Simulation summary

orthorhombic GaInN2 in #26, (010) surface, 11.7 Å film / PBE+D3 (remark: doubtful: it includes the strain energy of another functional's geometry) / surface energy γ 1.69 J/m²
monoclinic Nb2Ta2CN3 in #12, (010) surface, 7.5 Å film / DFT-r2SCAN (remark: doubtful: it includes the strain energy of another functional's geometry) / surface energy γ 2.95 J/m²
orthorhombic Pt2PdCs2Se4 in #69, (110) surface, 11.4 Å film / DFT-PBEsol / surface energy γ 0.81 J/m²
B11 AgTi, (100) surface, 5.8 Å film / DFT-PBE / surface energy γ 1.57 J/m²
rutile VO2 in P42/mnm, (100) surface, 4.5 Å film / DFT-PBEsol / surface energy γ 0.85 J/m²
hexagonal TaHfN2 in #187, (11-20) surface, 6.1 Å film / DFT-PBE / surface energy γ 2.27 J/m²
Hf2CN in R-3m, (11-20) surface, 4.8 Å film / PET-OMAD-S (machine-learned potential) / surface energy γ 3.51 J/m²
orthorhombic barium carbonate in #62, (001) surface, 13.3 Å film / DFT (LDA) / surface energy γ 0.65 J/m²
monoclinic Al7Co in #10, (110) surface, 12.1 Å film / PET-OMat-S (machine-learned potential) / surface energy γ 0.73 J/m²
tetragonal AlScN2 in #123, (110) surface, 4.3 Å film / DFT-PBE / surface energy γ 1.02 J/m²
CdHgSe2 in P3m1, (11-20) surface, 8.7 Å film / PET-OMat-S (machine-learned potential) / surface energy γ 0.16 J/m²
hcp silver, (10-10) surface, 7.5 Å film / DFT-PBEsol / surface energy γ 1.03 J/m²; vs lab value: Ag (Fm-3m): mean surface energy = 1.12 J/m² (polycrystal)
monoclinic AgKSb2S4 in #5, (100) surface, 13.6 Å film / PBE+D4 (remark: doubtful: it includes the strain energy of another functional's geometry) / surface energy γ 0.21 J/m²
trigonal Al4PAs2Sb in #156, (11-20) surface, 10.2 Å film / DFT-PBE / surface energy γ 0.52 J/m²
Na4IrO4 in I4/m, (001) surface, 4.7 Å film / DFT-PBEsol / surface energy γ 0.50 J/m²
bcc niobium, (111) surface, 6.7 Å film / DFT-PBE / surface energy γ 2.41 J/m²; vs lab value: Nb (Im-3m): mean surface energy = 2.1 J/m² (high temperature, printed temperature unit doubtful)